When InBi4Se7 [P-3m1] is calculated with rVV10, the ΔEf is -0.38 eV atom⁻¹.
We ran r²SCAN on ordered MnHgSe0.5Te1.5 [Cm] and found that its mean Mn-site bond distance (CN = 4) is 2.719 angstrom.
We ran HSE06 on Mn2Ir4GaAl [P4/mmm] and found that its magnetic moment per atom is 1.08 μB/atom.
We ran r²SCAN on NiFe2Se4 [C2/m] (-2.25% biaxial strain in (001), no Poisson relaxation) and found that its DOS near EF (about ±0.2 eV) is 0.501 states/eV per atom, its spin polarization ratio near the Fermi energy is 9.68 %, its maximum local spin moment is 2.763 μ_B, its E_strained − E_unstrained is 7.193 meV atom⁻¹ and its direction-averaged in-plane stress σip (positive for tension) is -3.213 GPa.
We ran optPBE-vdW on AcRuCoO6 [P-31c] and found that its magnetic moment per atom is 0.22 μB/atom.
We ran GGA-PBEsol on scheelite-type BaWO4 ([001], [110] shear strain component = +4.5%) (remark: doubtful) and found that its conduction-band effective mass is 1.62 m_0.
When C4H10N4S2 [P-1] (at p = 4 GPa) is calculated with HSE06+D3, the mean atomic volume is 8.4 Å³/atom.
When CoSi [C2/m] is calculated with HSE06, the mean atomic volume is 11.3 Å³/atom.
When CAsF5N2OS2 [P2_1/c] is calculated with N12 (remark: doubtful: it includes the strain energy of another functional's geometry), the ΔEf is -1.14 eV atom⁻¹.
We ran GGA-PBEsol on Ru4CoAl3 [P4/mmm] (remark: not the ground state) and found that its magnetic moment per atom is 0.00 μB/atom.
When V3Se2Te4 [P3m1] is calculated with HSE06+D3(BJ), the computed energy band gap is 0.00 eV.
When CuAgSn6 [R-3] is calculated with GGA-PBEsol, the ΔEf is 0.03 eV atom⁻¹.
When Nb6V [C2/m] is calculated with PET-OMat-S (machine-learned potential), the mean atomic volume is 17.7 Å³/atom.
We ran PET-MAD-S 1.6+D3(BJ) (machine-learned potential) on C38H22 [P21/c] (at 1 GPa) and found that its frequency of the lowest Γ-point optical mode (negative values denote imaginary frequencies) is 36.06 cm^-1.
We ran LDA on SrCrF6 [R-3m] and found that its DOS near EF (about ±0.2 eV) is 0.881 states/eV per atom, its spin polarization ratio near the Fermi energy is 100 %, its maximum local spin moment is 1.862 μ_B, its G_Hill is 38.90 GPa, its polycrystalline Young's modulus (Hill) is 102.9 GPa and its C11 is 158.0 GPa.
We ran GGA-PBEsol on AgCd2GaTe4 [Pm] and found that its ΔEf is -0.25 eV atom⁻¹.
We ran revTPSS on ZrSiC2 [P3m1] (+1.5% biaxial strain in (0001), no Poisson relaxation) and found that its harmonic average of the effective mass of holes over crystal directions is 0.349 m_0.
When C8H12S4 [P-1] is calculated with HSE06+D3, the a is 6.636 angstrom, the lattice constant b is 6.774 angstrom, the c-axis length is 6.952 angstrom, the density ρ is 1.433 g/cm³, the average nearest-neighbor distance ⟨dNN⟩ is 1.247 angstrom and the shortest S–neighbor distance in the first coordination shell is 1.353 angstrom.
We ran rev-vdW-DF2 on WSn2PtTe8 [P3m1] and found that its ΔEf is -0.05 eV atom⁻¹.
When LaFeSnN [P4/nmm] (alternating spin-up and spin-down (100) planes) is calculated with HSE06, the magnetic moment per atom is 0.00 μB/atom.
We ran PET-OMAD-S (machine-learned potential) on ordered Mg0.5Hg0.5S0.25Se0.75 [R3m] (uniaxial strain ε = -1.5% along [1-100]) and found that its E_strained − E_unstrained is 0.717 meV atom⁻¹ and its σ (uniaxial, tension positive) is -0.560 GPa.
We ran r²SCAN on Co3Cu5 [P4/mmm] and found that its mean atomic volume is 11.3 Å³/atom.
When LaTi2B2 [I4/mmm] is calculated with r²SCAN, the DOS near EF (about ±0.2 eV) is 0.610 states/eV per atom.
We ran r²SCAN on V2MoAl [P42/mmc] (-0.5% uniaxial strain along [110]) and found that its a is 4.803 angstrom, its c-axis length is 4.929 angstrom, its density ρ is 6.566 g/cm³, its average nearest-neighbor distance ⟨dNN⟩ is 2.477 angstrom, its shortest Mo–neighbor distance in the first coordination shell is 2.464 angstrom and its longest Mo bond length in the first coordination shell is 2.963 angstrom.